We ran r2SCAN meta-GGA on Au incorporated on the Co sublattice (site 2 of 3) in Co₃Ge₄RuSr₂ in C222, orthorhombic (1 in 9) and found that its lattice constant a is 5.878 Å, its lattice constant b is 5.880 Å, its lattice constant c is 10.61 Å, its mean distance from the doped site to its 4 nearest neighbours is 2.537 Å and its change in volume per atom is 2.361 %.